First-principles data

Calculations on V2Mo2C3 in I4/mmm with r2SCAN meta-GGA yield a shear modulus G of 189 GPa and a Young's modulus of 469 GPa.
Calculations on CaLuHf2N4 in R-3m with r2SCAN meta-GGA yield a variation of reflectance R with polarisation at 633 nm of 30 points, an average interband ε2 from 800 to 2500 nm of 6.7, a mean absorption cross section per unit volume of a small sphere in water at wavelengths from 700 to 1350 nm of 33.9 μm² per μm³ and a mean absorption cross section per unit volume of a small sphere in water at wavelengths from 400 to 700 nm of 4.9 μm² per μm³.